Simulation summary

PBEsol on HSE06 geometries run on sapphire (Al2O3), Ir atom occupying an Al lattice site, charge +1, spin 1/2, about C3 symmetry, nucleus: Al with 6 O at 1.84 to 1.99 Å, 3.57 Å from the atom with the most spin, mean of 3 alike finished: ²⁷Al nuclear quadrupole coupling constant (NQCC) = 2.62 MHz, ∫(ρ↑ − ρ↓) dV over the atom's Voronoi cell = 0.002 electrons
r2SCAN+rVV10 run on glassy Si2N2O, reaction Si-O + H2S → Si-SH + H-O of one molecule with one Si-O bond, product, one typical site with d(Si–O) = 1.64 Å and ∠Si–O–Si = 114° before reaction, attacked Si bound to 1 O + 3 N, leaving O to 2 Si (remark: a learned potential made the glass; other bonds change too; the attacked bond doesn't fully break) finished: d(Si–O) between the attacked and leaving atoms = 1.82 Å, separation between the Si under attack and the incoming molecule's S = 2.39 Å, interatomic distance between the reacting molecule's S and the migrating H = 3.49 Å, O(leaving)–H(transferred) distance = 1.04 Å
r2SCAN molecular dynamics run on GaP (F-43m, #216), Ga primary knock-on atom (PKA), one simulation of a primary knock-on atom with 4 bonds to phosphorus, 0 K cell of 144 atoms, launched with 14.3 eV roughly 3° off [111] and 3° from head-on toward a bonded neighbor, launch line passing 0.1 Å from the phosphorus atom 2.4 Å ahead finished: number of surviving Ga vacancies = 0.00, number of surviving P vacancies = 1, residual misplaced atom count (interstitial, shifted or anti-site) = 2, N_repl (same-species replacements) = 0.00, final PKA displacement = 0.5 Å
DD-PBE0 on HSE06 geometries run on ZrSiO4 (I4_1/amd, #141), F atom occupying an O lattice site neighboring an Y atom occupying a Zr lattice site, charge +1, spin 1/2, about C1 symmetry, nucleus: O with 1 Si at 1.66 Å and 2 Zr at 2.23 to 2.28 Å, 2.44 Å from the atom with the most spin (remark: the sign means little, as η is near 1) finished: eQV_zz/h at the ¹⁷O nucleus = 4.04 MHz
HSE06 on r2SCAN geometries run on a-In-Zn-O (cation ratio In:Zn = 1:2), In atom (bonded to 5 O; to 4 O without the defect; 2.99 Å from the defect) at an O vacancy (charge 0; the missing O was bonded to 1 In and 3 Zn; nearest metals Zn at 1.7 Å, Zn at 1.8 Å, In at 2.2 Å, Zn at 2.7 Å and In at 3.0 Å) (remark: such values missed their lab check, which had only other elements; a learned potential made the glass; it may ionize in a larger cell; includes a lasting rearrangement of the glass) finished: quadrupole coupling constant C_Q of ¹¹⁵In = -304 MHz
rev-vdW-DF2 run on OH-terminated α-cristobalite SiO2(101) with 4.9 single Si-OH groups per nm², band of the Si-O stretch of OH bonded to Mo and Si (one mode per cell) at the reacting site after the step O-MoOCl3* + H → O-MoOCl2* + HCl (earlier: MoOCl4 binds at O-H and loses Cl as HCl), 1.6 nm² per periodic cell (remark: not checked against measurements; the product may have lower forms; less sure, as it couples to atoms that were held) finished: IR intensity per cell with the field normal to the surface = 25 km/mol
PW6B95-D3(BJ)//ωB97X-D3(BJ) run on gas-phase encounter complex of Al(CH3)3 and HOSiH2OSiH2OH leading to Al(OSiH2OSiH2OH)(CH3)2 and CH4, singlet; path: direct proton transfer from the second OH; second reactant: a molecular model of a pair of neighbouring silanols; surface modeled: silica (remark: not checked against measurements) finished: H − H(separated reactants) at 298 K = -77.4 kJ/mol
LC-ωPBE-D3(BJ)/SMD//B3LYP-D4 run on Si-H bond of Si(SiH3)2(OH)-H, a cluster model of Si, cleaved in water by OH⁻ with N(CH3)4⁺, with 3 extra waters treated explicitly, 1 mol L⁻¹ preassembled etchant, via an associative path other than the lowest path identified (remark: this method missed its lab check) finished: Gibbs free energy of activation ΔG‡ at 25 °C for the greatest climb from the reactants or any previously reached minimum = 64.6 kJ/mol
r2SCAN run on a-In-Ga-O (cation ratio In:Ga = 2:1), In atom (neighbours O at 2.08, 2.16, 2.20 and 2.29 Å; H at 1.73 Å; nearest metal In at 3.26 Å; 1.73 Å from the defect) at two interstitial H from a split H2 (charge 0; as one H on metal and a hydroxyl; the metals nearest to either H are In at 1.7 Å, Ga at 2.5 Å, In at 2.7 Å, In at 2.8 Å and In at 3.0 Å) (remark: not checked against measurements; a learned potential made the glass; with the core hole its sign may differ) finished: initial-state In 1s core-level binding energy shift relative to the In average in the defect-free film = 0.10 eV, In 1s BE shift (initial state only, same atom, defective minus pristine) = -0.47 eV
rev-vdW-DF2 run on zinc-blende ZnS(110), with one H2S for each top Zn, a third of them split into SH and H, band of the bend of SH bonded to three Zn (the higher in wavenumber of 2 such; one mode per cell) at the reacting site before the step S-H* + HfCl4 → S-HfCl3* + HCl, 1.2 nm² cell (remark: not checked against measurements) finished: IR intensity per cell with the field normal to the surface = 0.0 km/mol
r2SCAN run on Ta-site B in amorphous Ta39Al14N47, averaged over sites (remark: not checked against measurements; a learned potential made the glass; only 1 site gave a value; sites were chosen for an easy hop of the host's atom) finished: defect-pair binding energy with a neighbouring V_Ta (positive: attractive, negative: repulsive) = -0.44 eV, relative activation energy for vacancy hopping vs Ta (barrier difference less binding) = -0.11 eV
rev-vdW-DF2 run on CH3CHOH on PF3/Rh(111) at a precoverage of 3.0 PF3/nm², slab cell with a surface area of 1.01 nm² (remark: this method missed its lab check on clean surfaces) finished: E_form (ref. CH4(g), H2O(g), H2(g)) = 1.13 eV, shift in adsorption energy vs. the clean surface (positive if weaker) = -0.16 eV